Calculated properties

Q: What does HSE06 give for C on O's site next to Lu on Hf's site in monoclinic HfO2 in P21/c (charge +2, spin 1/2, on the O site with 3 Hf at a mean 2.08 Å, about C1 symmetry, nucleus: Hf with 6 O at 2.06 to 2.22 Å and 1 C at 2.30 Å, 2.3 Å from the atom with the most spin) (remark: the isotropic part lacks core polarization)?
A: The isotropic component of the ¹⁷⁷Hf hyperfine tensor is 39.0 MHz and the ¹⁷⁷Hf dipolar HFC A$_{dip}$ (A∥ = A$_{iso}$ + 2A_dip) is 11.7 MHz.